Calculated properties

Ta6NbRh (Amm2, No. 38)
functional: r2SCAN
Ta 5d electron count per atom (filled states): 4.0
Ta 5d-band center vs. EF (occupied states): -1.96 eV
Nb 4d electron count per atom (filled states): 4.3
Nb 4d-band center vs. EF (occupied states): -1.99 eV
Rh 4d electron count per atom (filled states): 8.2
Rh 4d-band center vs. EF (occupied states): -3.25 eV

Y2RuRh3Si4 (P-4m2, No. 115)
functional: r2SCAN
N_4d(EF) of Y in states/(eV·Y atom): 0.49
N_4d(EF) of Ru in states/(eV·Ru atom): 0.44
N_4d(EF) of Rh in states/(eV·Rh atom): 0.35
N_3p(EF) of Si in states/(eV·Si atom): 0.18

Sc4Ag3Ga (R-3m, No. 166)
functional: r2SCAN
Vzz at the Ga nucleus: -0.33 ×10²¹ V/m²
gallium electric field gradient (EFG) asymmetry parameter: 0.00
magnitude of CQ(Ga): 1.37 MHz
highest Ga NQR frequency: 0.684 MHz

Nb3Se4S2 (P3m1, No. 156)
functional: r2SCAN+rVV10
incompressibility K: 31.8 GPa

Pt2RhAl (Cmmm, No. 65)
functional: r2SCAN
bare conduction-electron plasma energy Ep: 6.12 eV
lowest bare plasma energy over all polarisations: 5.28 eV
lowest plasmon energy ħω_pl: 14.55 eV
localized surface plasmon resonance quality factor −ε1/ε2 at 633 nm: 0.27
solar absorptance of an opaque sample: 33 %
T_vis of a 10 nm film: 21 %

Pt3Cd (Cmmm, No. 65)
functional: r2SCAN
C11: 281 GPa
C12: 203 GPa
C13: 153 GPa
C22: 274 GPa
C23: 180 GPa
C33: 313 GPa

LaGe5 (Immm)
functional: r2SCAN
imaginary part of the interband dielectric function at 0.5 eV: 53
imaginary part of the interband dielectric function at 0.75 eV: 42
imaginary part of the interband dielectric function at 1 eV: 38
imaginary part of the interband dielectric function at 1.25 eV: 41
imaginary part of the interband dielectric function at 1.5 eV: 39
imaginary part of the interband dielectric function at 2 eV: 31

Ac3MoN5 (I4/mcm, No. 140)
functional: r2SCAN + spin-orbit coupling
SOC-corrected r2SCAN band gap: 0.80 eV

HfNi7As2 (I4/mmm)
functional: r2SCAN
magnetisation μ0M: 0.068 T
electron spin polarisation at εF: 7 %

ThPo2Cl2 (C2/m)
functional: r2SCAN+rVV10
Vzz at the Th nucleus: -8.06 ×10²¹ V/m²
thorium electric field gradient (EFG) asymmetry parameter: 0.33
magnitude of CQ(Th): 606 MHz
highest Th NQR frequency: 178 MHz
Vzz at the Cl nucleus: 4.65 ×10²¹ V/m²
chlorine electric field gradient (EFG) asymmetry parameter: 0.70

Ba2ThS4 (Pbam, No. 55)
functional: r2SCAN+rVV10
energy spacing of the two uppermost valence bands: 0.00 eV

TlGaSb2O8 (Cmmm)
functional: r2SCAN shifted to the HSE06 gap
static refractive index n(0): 2.03
high-frequency dielectric constant ε∞: 4.14
refractive index at 589 nm: 2.10
optical birefringence (λ → ∞): 0.110
Δn at 589 nm: 0.094
direct absorption edge (α = 1 μm⁻¹): 2.90 eV

C14H16N2 (P21/c, No. 14)
functional: HSE06
computed energy gap: 4.02 eV

Ba4AuSn (C2/c, No. 15)
functional: r2SCAN
Ba 5p electron count per atom (filled states): 6.0
Ba 5p-band center vs. EF (occupied states): -14.53 eV
Au 5d electron count per atom (filled states): 9.8
Au 5d-band center vs. EF (occupied states): -4.60 eV
Sn 5s electron count per atom (filled states): 1.8
Sn 5s-band center vs. EF (occupied states): -6.64 eV

Ti3Nb3Ge4 (Amm2, No. 38)
functional: r2SCAN
CIE L*: 76
redness (a*): 1
CIELAB b* (+ yellow, − blue): 2
chroma in the CIE L*a*b* colour space: 2

V2CrGe6 (C222, No. 21)
functional: r2SCAN
enthalpy of formation: -0.03 eV per atom